First-principles data

formula & system & method & remark & log10(rate on TiSi$_{2}$(001) / rate on SiO$_{2}$) at 150 °C \\
\hline
bare C54-TiSi2(001) versus amorphous SiO2 with 4.1 OH per nm² & initial uptake of tricarbonyl(trimethylenemethane)ruthenium after the inhibitor (dimethylamino)trimethylsilane (100 Pa; a layer with a one-molecule gap in each cell wherever it stays), precursor at 10 Pa & transition-state theory on optB88-vdW//r2SCAN+rVV10 (no better than guessing on published processes) & r2SCAN+rVV10 missed its lab check on sticking probabilities; first steps on ideal surfaces, not a film's selectivity; one patch of a glass that a learned potential made; the reference surface relaxed to a lower form; the slab has a lower form; this approach missed its lab check on selectivity; uptake on SiO2 is rough; uptake on TiSi2(001) is rough & 15.8 \\